First-principles data

a-InGaZnO₄ (cooling rate 3 K/ps), mean spectrum of 8 random O atoms, defect-free, melt-quenched sample 1, broadened by 1 eV, energy scale aligned to the experimental peak of ZnO
functional: r2SCAN with a full core hole
remark: not checked against measurements; a learned potential made the glass
absorption cross-section at the only O K-edge peak: 0.97 Mb

quartz (SiO₂) (P3₂21, No. 154), P_Si–V_Si, charge 0, spin 1/2, about C1 symmetry, nucleus: Si with 4 O at 1.61 to 1.62 Å, 3.11 Å from the atom with the most spin
functional: DD-PBE0 on HSE06 geometries
local spin population from Voronoi analysis: 0.000 electrons